{"compound": "Si hopping along O-Si⁴⁺-O at a Si(110)/SiO2 interface, model A (around 8: Si-O-Si 129° and 153°) at +3.2% strain", "method": "PET-MAD (a learned potential)", "energy change in the hop [eV]": -0.550, "migration barrier [eV]": 0.42}